DFT results

LaRhSb (No. 62), (101) surface plane; r²SCAN+rVV10; work function 2.75 eV
AcAuH2 (No. 225), (311) surface plane; r²SCAN+rVV10; work function 3.18 eV